dimerized Si(100)-(2×1) slab with one Si–NH<sub>2</sub> and one Si–H bond per dimer (all Si–NH<sub>2</sub> on the same side of the row), band of the antisymmetric N-H stretch of NH2 bonded to Si (4 modes per cell), 1.2 nm² supercell by r2SCAN+rVV10 (remark: not checked against measurements) -> out-of-plane IR intensity per cell 3.8 km/mol
F-terminated monoclinic HfO<sub>2</sub>(001) (7.6 bridging F/nm²), O atom (bonded to 2 H, and to Hf of the surface; donating an H bond to O) of intact adsorbed H2O, surface coverage 0.95 nm⁻² by r2SCAN+rVV10 (remark: one of several forms of this termination; the surface is metastable, as it has a lower form) -> minimum bond distance r<sub>min</sub>(O–H) 0.96 angstrom, maximum bond distance r<sub>max</sub>(O–H) 0.98 angstrom, O–Hf bond length to the surface 2.26 angstrom, donated H-bond length (H···O) 1.90 angstrom, height h above the top non-H atom of the adsorbate-free slab 0.9 angstrom
CuAu-type InGaAs<sub>2</sub>, vacancy–hydrogen complex (V<sub>In</sub>–H<sub>i</sub>), In and Ga in alternate (001) planes (the real alloy is mostly random), charge -1, Cs symmetry, local vibrational mode: the highest of 3, mainly a stretch of As-H by PBEsol at r2SCAN's lattice -> harmonic mode frequency ω (64-site supercell, Brillouin zone sampled at one point) 1914 cm^-1
ferromagnetic Ni(100) with one Ni atom at a depth of 1.7 Å replaced by I by rev-vdW-DF2 (remark: this method missed its lab check on pure metals; a host atom moved far off its site; metastable, as the impurity lies over 1 eV lower away from the site) -> substitution energy with I referenced to HI(g) − ½ H<sub>2</sub>(g) and Ni to ferromagnetic bulk Ni 2.13 eV, E<sub>seg</sub> (vs. equivalent site 5.2 Å deep, negative when this site is preferred) 0.08 eV
polar orthorhombic (Pca21) Hf0.5Zr0.5O2 with Y on 6.25% of the cation sites and Cl on 3.12% of the anion sites, stress-free, one quasi-random Hf15Zr15Y2O62Cl2 cell, single domain, axis 1 the long one and 3 along the polarization as counted from fluorite by LDA (remark: not checked against measurements) -> d33 -3.6 pm/V, d31 -0.9 pm/V, d32 -2.7 pm/V, d15 -1.7 pm/V, d24 7.4 pm/V, clamped-film piezoelectric coefficient d33,f along c -4.85 pm/V
interstitial N at the Si-terminated CoSi<sub>2</sub>(111)/Si-terminated 3C-SiC(111) coincidence interface, 1 solute per 1.10 nm², 9:13 surface unit cell match, twist angle 13.9°, SiC strain 1.5% and 1.5% by PBEsol (remark: not checked against measurements; an idealized interface, with no sites tried inside the SiC) -> segregation energy from its most stable form, which pushes one Co off its site into an interstice, in bulk CoSi2 (negative if bound) (most stable site) -1.77 eV
SiH3(NMe2) adsorbed on amorphous Si3N4 with 4.3 F and 4.3 NH per nm², molecularly adsorbed at 0.86 per nm² by r2SCAN+rVV10 (remark: not checked against measurements; one small patch, and a learned potential made the glass; the surface is metastable, as it has a lower form) -> E<sub>ads</sub> (negative for stable adsorption) -0.67 eV
the gas-phase protolysis MoO2(acac)2 + HI → MoO2(acac)I + Hacac, Hacac: acetylacetone (enol), acac: acetylacetonate by PW6B95-D3(BJ)//ωB97X-D3(BJ) (remark: the same calculation in ωB97M-V missed its lab check on transition metals' reaction enthalpies) -> 298 K reaction enthalpy 12.6 kJ mol⁻¹
clean InAs(001)-β2(2×4), reaction Ga(CH3)3(g) → Ga(CH3)2* + CH3* (dissociative adsorption) at the two atoms of one dimer (bare As and bare As), the dimer is a top one, 2.96 nm² cell by transition-state theory on HSE06-D3(BJ)//r2SCAN+rVV10 (remark: r2SCAN+rVV10 missed its lab check on barriers) -> log10 of the reaction rate per free site in s⁻¹ from the gas at 1 Torr and 400 °C -3.3, log10 of the reaction rate per free site in s⁻¹ from the gas at 1 Torr and 550 °C -2.5, log10 of the reaction rate per free site in s⁻¹ from the gas at 1 Torr and 700 °C -1.9, log10 of the rate coefficient in s⁻¹ for crossing the barrier out of the adsorbed state at 400 °C 3.2, log10 of the rate coefficient in s⁻¹ for crossing the barrier out of the adsorbed state at 550 °C 5.0, log10 of the rate coefficient in s⁻¹ for crossing the barrier out of the adsorbed state at 700 °C 6.3
CH<sub>3</sub>OH(ads) → CH<sub>2</sub>OH(ads) + H(ads) on Ru(0001) with 1.3 nm⁻² of preadsorbed 2,4-dimethylpentadienyl, 1.59 nm² cell, dmpd: 2,4-dimethylpentadienyl by optB88-vdW//rev-vdW-DF2 (remark: the same calculation in rev-vdW-DF2 missed its lab check on clean surfaces' barriers; any barrier to entering the layer is left out) -> apparent activation barrier, referenced to the gas-phase reactant 0.14 eV
Pd-for-Ta substitution in amorphous Ta<sub>50</sub>C<sub>25</sub>N<sub>25</sub>, mean value over the sites sampled by RPBE on r2SCAN geometries (remark: not checked against measurements; a learned potential made the glass; some hops end in hardly any well; sites were chosen for an easy hop of the host's atom) -> ΔE‡ for the hop into a neighboring Ta vacancy 0.18 eV
bare rhodium (111) substrate, band of the C-H stretch of CH bonded to two C and Co (5 modes per cell) at the reacting site after the step CoCp(CO)2 → Co(C5H5)(CO)* + CO*, 1.0 nm² supercell by r2SCAN+rVV10 (remark: the product may have lower forms) -> average interatomic distance in the bonds that stretch 1.081 angstrom, bond-parallel Cartesian force constant k<sub>∥</sub> between the two bonded atoms 34.0 eV/Å²
wurtzite aluminum nitride in P6<sub>3</sub>mc, carbon–gallium complex (C<sub>N</sub>–Ga<sub>Al</sub>), net charge -1 e by r²SCAN -> average Bader charge of 3 Al atoms 2.3 Å from the defect center 2.38 e, average Bader charge of 3 N atoms 2.5 Å from the defect center -2.23 e, average Bader charge of 2 N atoms 3.3 Å from the defect center -2.42 e, average Bader charge of 4 Al atoms 3.3 Å from the defect center 2.41 e, average Bader charge of 3 N atoms 3.9 Å from the defect center -2.42 e, Bader charge of one Al atom 3.9 Å from the defect center 2.42 e
alpha-quartz SiO2 in P3221, Ge on Si's site next to S on O's site, charge +1, spin 1/2, about C1 symmetry, nucleus: S with 1 Si at 2.18 Å and 1 Ge at 2.25 Å, part of the defect and with the most spin by HSE06 (remark: the isotropic part lacks core polarization) -> smallest-magnitude principal value of the ³³S hyperfine tensor -58.7 MHz, intermediate-magnitude principal value of the ³³S hyperfine tensor -61.1 MHz, ³³S principal hyperfine coupling constant of largest magnitude 189 MHz
gaseous SeCl(NMe2), name: chloro(dimethylamido)selenium by binary-encounter-Bethe (BEB) theory on G0W0 levels//ωB97X-D3(BJ) (remark: not checked against measurements) -> electron ionization (EI) cross-section peak energy 68 eV
Si-substituted α-Ga<sub>2</sub>O<sub>3</sub> (R-3c) ([Si] = 2.6×10²¹ cm⁻³, 6.25% of Ga sites), periodic neutral impurities, r2SCAN lattice of the undoped host, spin-orbit coupling neglected by TASK on r2SCAN geometries (remark: not checked against measurements) -> doping-induced valence band edge shift (aligned at the host cores) -0.027 eV, valence-band-edge spectral weight after doping 91 %, Si contribution to the valence band maximum 0.1 %, doping-induced conduction band edge shift (aligned at the host cores) -0.189 eV, CBM spectral weight 99 %, percentage contribution of silicon to the conduction band minimum (CBM) 1.8 %
Si<sub>3</sub>H<sub>8</sub>(ads) → SiH<sub>3</sub>SiH<sub>2</sub>SiH<sub>2</sub>(ads) + H(ads) on MoSi<sub>2</sub>(112) (tetragonal, Si termination, Br precoverage 6.5 nm⁻²), 1.24 nm² surface supercell by harmonic transition-state theory on optB88-vdW//rev-vdW-DF2 (remark: the same calculation in rev-vdW-DF2 missed its lab check on clean surfaces' barriers; the surface itself rearranges; the layer rearranges into a higher form than its reference, and a lower one may exist; the layer has a lower arrangement that the search missed) -> base-10 logarithm of the per-site reverse rate constant in s⁻¹ at 300 °C and unit coverages 3.1
β-gallium oxide, hafnium–vacancy complex (Hf<sub>Ga</sub>–V<sub>Ga</sub>), Ga sites with 4 O ligands, mean bond length 1.84 Å, and 4 O ligands, mean bond length 1.84 Å, net spin moment 2 μB when the charge is 0 and 1 μB when it is -1 by HISS (remark: it has rearranged away from the named sites; one charge is never the lowest (negative U); the host also self-traps holes; such values missed their lab check) -> FWHM at 0 K of the luminescence from hole capture by a centre of charge -1 0.59 eV
the aqueous equilibrium [Ga(C3H4N2)2(H2O)4]³⁺ + C3H4N2 ⇌ [Ga(C3H4N2)3(H2O)3]³⁺ + H2O, ligand, in any protonation state: imidazole by ωB97M-V/SMD//B3LYP-D4 with 12 explicit outer waters (remark: this method missed its lab check; the method's mean absolute error on like measurements is 2.5 log units) -> log10 K<sub>assoc</sub> at T = 25 °C 4.3, ΔG° of reaction at 25 °C -24.6 kJ mol⁻¹
Si-H bond oxidation by ClO⁻ in water (Si cluster model Si(SiH<sub>3</sub>)F<sub>2</sub>-H), pathway other than the lowest located, oxidation via two or more elementary steps, 3 additional waters treated explicitly, 1 molar etchant by PBE0-D3(BJ)/SMD//B3LYP-D4 (remark: this method missed its lab check; rough, as a constrained structure stands in for a saddle; only the oxidant's O transfer was searched, and its Cl transfer may be much faster) -> Gibbs free energy barrier at 25 °C (largest rise from the reactants or any preceding minimum) 48.6 kJ mol⁻¹
amorphous In-Ga-Zn-O (In:Ga:Zn = 1:4:1), O atom (bonded to 1 In and 2 Ga; 3.03 Å from the defect) at interstitial H (charge +1; as a hydroxyl; nearest metals Ga at 2.4 Å, Ga at 2.4 Å, Ga at 2.8 Å, Zn at 3.0 Å and Ga at 3.1 Å) by LAK on r2SCAN geometries (remark: such values missed their lab check; a learned potential made the glass) -> ¹⁷O C_Q 5.07 MHz
aqueous reaction Si(CH<sub>3</sub>)(OH)<sub>2</sub>-OSiH<sub>3</sub> + H2O (Si–O cleavage, low-k organosilicate cluster model), 6 additional explicit water molecules, pure water, associative mechanism by r2SCAN-D4/SMD//B3LYP-D4 (remark: this method missed its lab check; in ωB97M-V/SMD it lies below a neighboring minimum, so is no barrier from that side) -> ΔG‡(TS1) relative to separated reactants (Si–O formation + 2 H transfers, 25 °C) 74.9 kJ mol⁻¹
one B atom on free-standing h-BN monolayer with a V<sub>4</sub> pore (one N plus three neighbours removed) whose 6 rim atoms each bond one H, landing-site geometry by RPBE-D3(0) on r2SCAN+rVV10 geometries (remark: bonds of the sheet break open) -> total spin magnetic moment 1 μB
one N atom on suspended single-layer 1H-MoS<sub>2</sub> with one upper-face S replaced by O, where it lands from below by r2SCAN+rVV10 -> height above the mid-plane of the sheet -3.20 angstrom, net atomic charge of N from Bader analysis -0.96 e, m_N within the PAW augmentation sphere 0.49 μB, distance from the guest N to the nearest S atom in the sheet 1.52 angstrom, largest shift in position of a sheet atom 0.06 angstrom, total spin magnetic moment 1 μB